Computed values

Q: What does PBEsol+D3(BJ) give for trigonal ordered GaTe0.5S0.5 (P3m1) (P3m1 order with 17% unlike pairs) (remark: doubtful: it includes the strain energy of another functional's geometry)?
A: The total energy with respect to the P63mc-ordered phase is -0.511 meV per atom.

Task: estimate the HSE06+D3 result for Ga2TeSe (P-3m1) (P-3m1 order with 0% unlike pairs).
Answer: total energy with respect to the P63mc-ordered phase 0.173 meV per atom

Q: What does LDA give for trigonal GaAl2Sb3 (P3m1) (P3m1 order with 17% unlike pairs) (remark: doubtful: it includes the strain energy of another functional's geometry)?
A: The total energy with respect to the P63mc-ordered phase is -0.957 meV per atom.